Simulation summary

HISS gives an O vacancy with added H near the interface of amorphous Al2O3 on amorphous InGaZnO4 (1.4 Å into the amorphous Al2O3 from interface 2) (remark: one site in one model; shallow levels aren't counted; the passivant doesn't stay bonded at the defect; includes a wider rearrangement of the stack; its depth differs with its charge) a stable charge with the Fermi level at the VBM of amorphous InGaZnO4 of 3 e and a stable charge with the Fermi level at the CBM of amorphous InGaZnO4 of 1 e.